First-principles data

We ran PET-MAD-S 1.6 (machine-learned potential) on F substituting for S in rock-salt ScS (space group Fm-3m) (1 in 16) and found that its substitutional energy is -0.24 eV.
We ran LDA on Sc-site Pb (Pb_Sc) in BaSc2O4 (space group #141) (substituted fraction x = 1/8) (remark: doubtful: it includes the strain energy of another functional's geometry) and found that its substitutional energy is 6.93 eV.
We ran HSE06 on Pt-site Mn (Mn_Pt) (site 1 of 3) in Sr2Pt4Zn3Ga (space group #21) (substituted fraction x = 1/12) and found that its substitutional energy is 1.51 eV.
When Sb-site As (As_Sb) (site 8 of 8) in InGa7Sb8 (space group #8) (substituted fraction x = 1/24) is calculated with SevenNet-0 (machine-learned potential), the substitutional energy is -0.28 eV.